First-principles data

KCdBiCl6 (P312, no. 149) was studied in HSE06, where its C33 equals 12.97 GPa, its C44 equals 5.55 GPa, its isotropic Poisson ratio (VRH) equals 0.320, its aggregate compressional wave velocity V_P equals 2.595 km/s, its transverse wave speed c_T in a polycrystalline solid equals 1.336 km/s and its θ_D from the mean sound velocity equals 139.7 K.

Within PBEsol, Y3AuZn2 (P4/mmm) is found to have a C33 of 106.7 GPa, a C44 of 43.43 GPa, a Drude plasma energy ħω_p averaged over directions of 3.431 eV, a free-carrier plasma energy in the ab plane of 3.654 eV, a c-axis Drude plasma frequency of 2.934 eV and a ρ_0λ averaged over transport directions of 15.28 10⁻¹⁶ Ω m².

Ta2HfSiC4 (P3m1) was studied in PBEsol, where its C33 equals 364.6 GPa, its C44 equals 31.15 GPa, its isotropic Poisson ratio (VRH) equals 0.361, its aggregate compressional wave velocity V_P equals 5.433 km/s, its transverse wave speed c_T in a polycrystalline solid equals 2.532 km/s and its θ_D from the mean sound velocity equals 357.4 K.

YGa2AlAs4 (I-42m) was studied in HSE06, where its C33 equals 87.84 GPa, its C44 equals 23.17 GPa, its isotropic Poisson ratio (VRH) equals 0.354, its aggregate compressional wave velocity V_P equals 4.500 km/s, its transverse wave speed c_T in a polycrystalline solid equals 2.138 km/s and its θ_D from the mean sound velocity equals 242.9 K.

LaCdZnAl2 (I-4m2, no. 119) was studied in PBEsol, where its C33 equals 123.0 GPa, its C44 equals 55.50 GPa, its Drude plasma energy ħω_p averaged over directions equals 4.442 eV, its free-carrier plasma energy in the ab plane equals 4.548 eV, its c-axis Drude plasma frequency equals 4.221 eV and its ρ_0λ averaged over transport directions equals 18.96 10⁻¹⁶ Ω m².

Within PBEsol, WMo5C6 (P-6m2) is found to have a C33 of 908.1 GPa, a C44 of 282.4 GPa, an isotropic Poisson ratio (VRH) of 0.219, an aggregate compressional wave velocity V_P of 8.534 km/s, a transverse wave speed c_T in a polycrystalline solid of 5.118 km/s and a θ_D from the mean sound velocity of 777.8 K.

Within PBEsol, BaLaZn2Sn2 (P-3m1, no. 164) is found to have a C33 of 60.94 GPa, a C44 of 32.00 GPa, a Drude plasma energy ħω_p averaged over directions of 2.324 eV, a free-carrier plasma energy in the ab plane of 2.793 eV, a ρ_0λ averaged over transport directions of 30.73 10⁻¹⁶ Ω m² and a ρλ perpendicular to the c-axis of 21.24 10⁻¹⁶ Ω m².

Within PBEsol, ordered ZnGe0.5Si0.5As2 (I-4, no. 82) is found to have a C33 of 108.4 GPa, a C44 of 55.07 GPa, an isotropic Poisson ratio (VRH) of 0.254, an aggregate compressional wave velocity V_P of 5.032 km/s, a transverse wave speed c_T in a polycrystalline solid of 2.890 km/s and a θ_D from the mean sound velocity of 342.0 K.